Simulation summary

monoclinic InLaBaTe₃ in C2/m by DFT-r2SCAN → electron effective mass m* 0.64 m_e
BaZnAl2Si in I4mm by DFT-r2SCAN → r2SCAN square-wire resistivity ρ (w = 8 nm, T = 300 K) 52.0 micro-ohm cm
NaSnSbTe3 in P3m1 by DFT-HSE06 → computed E_g (direct) 0.75 eV
cubic CdPtMg₂ in Fm3̄m, wavelength: 633, thickness: 10 by PBEsol, from the optical spectrum → plasma frequency of the conduction electrons 7.66 eV
hexagonal W₃Y₂Cs₂O₁₃ in P6₃/mmc by DFT-r2SCAN → cell volume per atom 20.8 Å3/atom
trigonal LuCsO₂ in P3₁21 by DFT-r2SCAN → cell volume per atom 22.8 Å3/atom
HfNI in P21/m, orbitals: Hf I N by r2SCAN+D4 → computed band gap E_g of an isolated single layer 2.54 eV
tetragonal SnAl₄Li₅ in P4/mmm by DFT-r2SCAN → density ρ 2.64 g/cm³, formation energy ΔE_cp relative to the most competing phases 131 meV/atom, cohesive energy E_c 2.67 eV per atom, density of states at the Fermi level 0.26 per eV per atom
rhombohedral Al₈Be₉Y₂ in R3̄m by DFT-r2SCAN → formation enthalpy -0.05 eV per atom
hexagonal LiCl in P6₃mc by DFT-r2SCAN → bulk modulus of elasticity 26 GPa, rigidity modulus 9 GPa, elastic modulus (E) 25 GPa [measured: LiCl (Fm-3m): bulk modulus 29.8 GPa; LiCl (NaCl structure, Fm-3m): Young's modulus 47.97 GPa (polycrystal, 298 K, Voigt-Reuss-Hill average of single-crystal constants, from single-crystal elastic constants); LiCl (rock salt, Fm-3m): shear modulus 20.04 GPa (300 K, Hill average of single-crystal constants, ultrasonic pulse)]
cubic LuSm in Fd3̄m by DFT-r2SCAN (remark: 4f moments left out) → net magnetic moment μ 0.00 μB per atom
rhombohedral YCaN₂H in R3m by r2SCAN+rVV10 → formation enthalpy -1.32 eV per atom
CeIrPt4Si in P4/mmm by DFT-r2SCAN → computed E_g 0.00 eV
hexagonal SnHgCa in P6₃mc by r2SCAN, from the Fermi surface → mean plasma energy ħω_p 1.53 eV
tetragonal AlGa₄Cu₃ in P4/mmm by r2SCAN+rVV10 → cell volume per atom 14.5 Å3/atom
orthorhombic CdNaSb in Pnma, temperature: 300 by Boltzmann equation in PET-MAD, on a structure that the potential relaxed and DFT didn't → wave-like tunneling fraction of κ_L at 300 K from the Boltzmann transport equation with a machine learning potential 14 %, four-phonon scattering rate normalized to the total rate for heat-carrying phonons at 300 K (BTE with MLP force constants) 11 %, phonon MFP at 50% of cumulative κ_L at 300 K from the Boltzmann transport equation with an MLIP 19.1 nm
cubic BiTlNa₂ in Fm3̄m by r2SCAN+rVV10 → formation enthalpy -0.38 eV per atom
hexagonal CoReC in P6₃mc by DFT-r2SCAN → density ρ 13.53 g/cm³, formation energy ΔE_cp relative to the most competing phases 311 meV/atom, cohesive energy E_c 6.36 eV per atom, density of states at the Fermi level 0.40 per eV per atom
triclinic Mo₃CuS₄ in P1̄ by r2SCAN+rVV10 → cell volume per atom 16.8 Å3/atom
KUO2(BO3) in P1 by DFT-r2SCAN → high-frequency dielectric constant ε_∞ 3.31
rhombohedral NaHSe in R3m by DFT-HSE06 → computed E_g (direct) 3.54 eV
tetragonal WLi₄O₅ in I4/m by DFT-r2SCAN → net magnetic moment μ 0.00 μB per atom
Ag2PdCl6 in P-31m by DFT-r2SCAN → electron effective mass m* 0.80 m_e
monoclinic KNO in P2₁/m by DFT-r2SCAN → static dielectric constant κ 6.0
monoclinic LiSbS₂ in Cc by DFT-r2SCAN → effective electron mass m_n* in the direction of lowest mass 0.12 m_e, effective electron mass m_n* in the direction of largest mass 2.18 m_e, DOS effective mass of electrons m_de 2.29 m_e, CB to CB+1 separation ΔE at the CBM k-point 1.60 eV, smallest splitting between the lowest and next conduction bands near the conduction band minimum 0.31 eV, hole effective mass in the lightest direction 0.20 m_e
rhombohedral AgLuSe₂ in R3̄m by the Wannier-Mott model (on r2SCAN's masses and permittivity) → E_b (Wannier-Mott) 0.075 eV, Wannier-Mott exciton radius 12.4 Å
orthorhombic ZnGeClF₃ in Pmn2₁ by r2SCAN+D4 → min. optical phonon freq. (Γ point) 11 cm⁻¹, frequency of the highest optical mode at the Γ point (LO–TO splitting included) 562 cm⁻¹, smallest principal static dielectric constant 4.27
tetragonal NiZnCu₁₀Te₈ in P4̄ by DFT-r2SCAN → largest site-resolved magnetic moment 0.65 μ_B, μ_0M 0.00 T, abs(P(E_F)) 0.0 %, energy of the lowest non-ferromagnetic order relative to the ferromagnetic state -21 meV per magnetic atom
trigonal Al₃HfMg₄B₄ in P3m1 by DFT-r2SCAN → formation enthalpy -0.25 eV per atom
monoclinic Sr₂P₂Se₆ in P2₁/c by DFT-r2SCAN → computed Kane parameter E_p for the transition across the lowest direct bandgap 0.20 eV
tetragonal AcLaO₂F₂ in P4̄m2 by r2SCAN, static, by perturbation theory → powder-averaged static SHG coefficient 4.67 pm/V, maximum static SHG coefficient for parallel polarizations 6.38 pm/V
tolovkite (IrSbS), temperature: 300 by DFT-r2SCAN → lattice thermal conductivity along the most conductive direction at 300 K (BTE, r2SCAN) 22.65 W/(m K), smallest principal value of the lattice thermal conductivity tensor at 300 K from the Boltzmann transport equation with r²SCAN 22.65 W/(m K), max-to-min anisotropy ratio of the phonon thermal conductivity at 300 K from r²SCAN BTE calculations 1.00, isotopically pure average lattice thermal conductivity at 300 K (r2SCAN, BTE) 22.98 W/(m K), average relative linewidth ⟨Γ/ω⟩ at 300 K from the r2SCAN phonon Boltzmann equation 0.2 %, off-diagonal share of the lattice thermal conductivity at 300 K from r2SCAN Boltzmann transport 0.0 %